DFT results

PbSnFe (Ima2), magnetic moments reversed on every other (110) plane
functional: r2SCAN+rVV10
remark: doubtful: it includes the strain energy of another functional's geometry
energy relative to the ferromagnetic start: 160.9 meV per Fe atom

YAB (Al3YB4O12) (R32), pressurized to 16 GPa
functional: DFT-HSE06
electron effective mass: 1.76 m_e